When tetrakis(dimethylamido)hafnium adsorbed on a full inhibitor layer of (dimethylamino)trimethylsilane (bound by SiMe3(NMe2) + H* → SiC3H9* + C2H7N; 3.1 per nm²), less one molecule per cell, on hydroxylated monoclinic HfO2(-111), with 2.3 terminal OH and 2.3 bridging OH per nm² (1.31 nm² cell) is calculated with ωB97M-V//r2SCAN+rVV10 (remark: not checked against measurements; the reference layer relaxed to a lower form), the adsorption energy for molecular (undissociated) adsorption, negative if favourable is -0.83 eV.
When H2 adsorbed on β-Si3N4(0001) with 6.0 OH and 6.0 NH per nm², carrying the product of O-H* + Ru(EtCp)(NC4H4) → O-Ru(EtCp)* + pyrrole (1.50 nm² cell) is calculated with HSE06-D3(BJ)//r2SCAN+rVV10 (remark: not checked against measurements; the slab has a lower form), the adsorption energy for molecular (undissociated) adsorption, negative if favourable is -0.64 eV.
When bis(cyclopentadienyl)dimethylhafnium adsorbed on bare Mo(110) (1.12 nm² cell) is calculated with optB88-vdW//r2SCAN+rVV10 (remark: not checked against measurements; the adsorbed molecule has a nearly broken bond), the adsorption energy for molecular (undissociated) adsorption, negative if favourable is -1.63 eV.
When bis(ethylcyclopentadienyl)ruthenium adsorbed on a full inhibitor layer of butylsilane (bound by SiH3(nBu) → SiC4H11* + ½ H2; 5.6 per nm²), less one molecule per cell, on bare (100) face of TiN (surface cell area 1.78 nm²) is calculated with rev-vdW-DF2//r2SCAN+rVV10 (remark: not checked against measurements), the adsorption energy for molecular (undissociated) adsorption, negative if favourable is -0.56 eV.
When tetrakis(dimethylamido)hafnium adsorbed on a full inhibitor layer of (diethylamino)trimethylsilane (bound by SiMe3(NEt2) → SiC7H18N* + ½ H2; 1.9 per nm²), less one molecule per cell, on bare ruthenium(0001) (surface cell area 1.57 nm²) is calculated with optB88-vdW//r2SCAN+rVV10 (remark: not checked against measurements; the inhibitors move aside, over an unknown barrier), the adsorption energy for molecular (undissociated) adsorption, negative if favourable is -3.04 eV.
When SiH2I2 adsorbed on a full inhibitor layer of butanethiol (bound by BuSH → C4H9S* + ½ H2; 6.1 per nm²), less one molecule per cell, on bare W(110) (1.48 nm² cell) is calculated with optB88-vdW//r2SCAN+rVV10 (remark: not checked against measurements; the reference layer relaxed to a lower form), the adsorption energy for molecular (undissociated) adsorption, negative if favourable is -0.56 eV.
When MoCl5 adsorbed on a full inhibitor layer of butyltrihydroxysilane (bound by Si(nBu)(OH)3 + OH* → SiC4H11O3* + H2O; 3.6 per nm²) on a-Al2O3 slab with 7.2 surface OH per nm² (surface cell area 1.11 nm²) is calculated with HSE06-D3(BJ)//r2SCAN+rVV10 (remark: not checked against measurements; one patch of a glass that a learned potential made; the slab has a lower form), the adsorption energy for molecular (undissociated) adsorption, negative if favourable is -0.59 eV.
We ran HSE06-D3(BJ)//r2SCAN+rVV10 on MoCl5 adsorbed on a full inhibitor layer of (dimethylamino)trimethylsilane (bound by SiMe3(NMe2) + H* → SiC3H9* + C2H7N; 2.3 per nm²), less one molecule per cell, on rutile SnO2(110) terminated by 4.7 terminal and 4.7 bridging OH groups per nm² (surface cell area 1.29 nm²) (remark: not checked against measurements; sensitive to the slab's thickness) and found that its adsorption energy for molecular (undissociated) adsorption, negative if favourable is -1.59 eV.
We ran HSE06-D3(BJ)//r2SCAN+rVV10 on bis(ethylcyclopentadienyl)ruthenium adsorbed on a full inhibitor layer of 3-hexyne (bound by hexyne + H* → C6H11*; 2.7 per nm²) on amorphous WO3 with 4.1 OH per nm² (a model of tungsten's native oxide) (1.46 nm² cell) (remark: not checked against measurements; one patch of a glass that a learned potential made) and found that its adsorption energy for molecular (undissociated) adsorption, negative if favourable is -0.82 eV.
When MoO2Cl2 adsorbed on a full inhibitor layer of butanethiol (bound by BuSH → C4H9S* + H*; 4.4 per nm²), less one molecule per cell, on bare Pnma-NiSi(010) (b < a, c) (surface cell area 1.13 nm²) is calculated with rev-vdW-DF2//r2SCAN+rVV10 (remark: not checked against measurements; it binds more strongly between the inhibitors; the reference layer relaxed to a lower form; the slab has a lower form), the adsorption energy for molecular (undissociated) adsorption, negative if favourable is -0.58 eV.
When Mo(CO)6 adsorbed on a full inhibitor layer of (dimethylamino)dimethyl(octyl)silane (bound by SiMe2(nOct)(NMe2) + H* → SiC10H23* + C2H7N; 2.8 per nm²), less one molecule per cell, on amorphous SiO2 with 4.1 OH per nm² (1.45 nm² cell) is calculated with ωB97M-V//r2SCAN+rVV10 (remark: not checked against measurements; a better pose may have been missed; one patch of a glass that a learned potential made; the reference layer relaxed to a lower form; the slab has a lower form), the adsorption energy for molecular (undissociated) adsorption, negative if favourable is -0.58 eV.
When tetrakis(dimethylamido)hafnium adsorbed on a full inhibitor layer of bis(dimethylamino)dimethylsilane (bound by SiMe2(NMe2)2 + H* → SiC4H12N* + C2H7N; 2.8 per nm²), less one molecule per cell, on wurtzite CoO(0001) with 5.7 bridging OH per nm² (a model of cobalt's native oxide) (1.40 nm² cell) is calculated with rev-vdW-DF2//r2SCAN+rVV10 (remark: not checked against measurements; this method nearly closes the oxide's gap), the adsorption energy for molecular (undissociated) adsorption, negative if favourable is -0.71 eV.
We ran r2SCAN+rVV10 on (dimethylamino)trimethylsilane adsorbed on bare β-Mo2N(001) (1.44 nm² cell) (remark: not checked against measurements; r2SCAN+rVV10's magnetism here may be an artefact; the slab has a lower form) and found that its adsorption energy for molecular (undissociated) adsorption, negative if favourable is -1.63 eV.
When MoO2Cl2 adsorbed on a full inhibitor layer of bis(dimethylamino)dimethylsilane (bound by SiMe2(NMe2)2 + H* → SiC4H12N* + C2H7N; 2.0 per nm²), less one molecule per cell, on Mo native oxide, modeled as a-MoO3 with 4.1 OH/nm² (surface cell area 1.46 nm²) is calculated with optB88-vdW//r2SCAN+rVV10 (remark: not checked against measurements; one patch of a glass that a learned potential made), the adsorption energy for molecular (undissociated) adsorption, negative if favourable is -0.84 eV.
We ran HSE06-D3(BJ)//r2SCAN+rVV10 on H2 adsorbed on hydroxylated monoclinic ZrO2(-111), with 4.5 bridging OH per nm², carrying the product of O-H* + Mo(NtBu)2(NMe2)2 → O-Mo(NtBu)2(NMe2)* + HNMe2 (surface cell area 1.33 nm²) (remark: not checked against measurements) and found that its adsorption energy for molecular (undissociated) adsorption, negative if favourable is -0.12 eV.
When Si2H6 adsorbed on Ge(100)-(2×1) with two H per dimer, one on each dimer atom (surface cell area 1.28 nm²) is calculated with optB88-vdW//r2SCAN+rVV10 (remark: not checked against measurements), the adsorption energy for molecular (undissociated) adsorption, negative if favourable is -0.46 eV.